## Lu-substituted Al0.83Sc0.17N in the rocksalt structure (Lu cation-site fraction 8.33%), zero stress, one Al36Sc8Lu4N48 special quasirandom structure (SQS)
HSE06 on r2SCAN+rVV10 geometries results
remark: this method missed its lab check
calculated bandgap (counting any defect levels): 2.74 eV

## an isolated pair of neutral O and Y atoms, lowest electronic state found, positive if the Y end is positive
scalar-relativistic r2SCAN results
dipole moment at a separation of 0.15 Å: 0.83 D
dipole moment at a separation of 0.2 Å: 0.75 D
dipole moment at a separation of 0.25 Å: -0.06 D
dipole moment at a separation of 0.3 Å: 0.09 D
dipole moment at a separation of 0.35 Å: 0.08 D
dipole moment at a separation of 0.4 Å: 0.43 D

## gas-phase reaction AlH3(NHMe2) → AlH3 + HNMe2
PBE0-D3(BJ) results
Al-L bond length in the reactant (L = leaving ligand, bound through N): 2.043 Å
total Mayer-Wiberg bond order to the leaving ligand: 0.42
relaxed force constant of the bond that breaks: 122 N/m
atoms-in-molecules (AIM) charge on the leaving ligand in the reactant: 0.01 e
electronic dissociation energy to unrelaxed fragments: 167 kJ mol⁻¹

## Ru(0001) surface with a 1/4 ML p(2×2) oxygen adlayer in hcp hollow sites, surface Ru atom (bonded to 9 Ru, and to N of the adsorbate; 1.1 Å below the adsorbate-free surface's top heavy atom; one of 2 alike) beside intact adsorbed Mo(NMe2)4, surface concentration Γ = 0.99 nm⁻²
r2SCAN+rVV10 results
remark: partly dissociated, with a bond stretched by over 18%
shortest Ru-Ru bond distance: 2.64 Å
max. Ru-Ru bond distance: 2.74 Å
d(Ru–N_ads): 2.25 Å

## vacancy-compensated Si-doped rocksalt GaN (Si on 6.25% and vacancies on 2.08% of all cation sites), zero stress, one Ga44Si3N48 special quasirandom structure (SQS)
r2SCAN+rVV10 results
remark: not checked against measurements
a: 4.192 Å

## SiH3Br(a) → SiH2Br(a) + H(a) on the Si-terminated (110) face of Mo3Si
harmonic transition-state theory on r2SCAN+rVV10//rev-vdW-DF2 results
remark: the same calculation in rev-vdW-DF2 missed its lab check on barriers; it probably has a faster way to split
log10 of the forward rate constant in s⁻¹ at 200 °C: 10.2
log10 of the forward rate constant in s⁻¹ at 300 °C: 10.8
log10 of the forward rate constant in s⁻¹ at 400 °C: 11.2
log10 of the reactive sticking probability at 300 °C: 0.0

## bare NiSi(010) surface, indexed in Pnma with b as the shortest axis, reaction Ru(tmm)(CO)3 → Ru(tmm)(CO)2* + CO* (with further changes of bonds; Ru(tmm)(CO)3 = tricarbonyl(trimethylenemethane)ruthenium), 10 Pa gas pressure, 1.13 nm² cell
transition-state theory on optB88-vdW//r2SCAN+rVV10 results
remark: r2SCAN+rVV10 missed its lab check on sticking probabilities; a lower, reacted state exists; other bonds change too; the slab has a lower form
log10 kr (reverse reaction, kr in s⁻¹) at 250 °C: 7.0

## reaction of Al(CH3)2Cl with HI to form Al(CH3)2I and HCl in the gas phase
PBE0-D3(BJ)//ωB97X-D3(BJ) results
remark: the same calculation in ωB97M-V missed its lab check on activation energies; the saddle lies below the separated products
Δ‡H at 298 K (singlet PES, referenced to separated reactants): -20.0 kJ mol⁻¹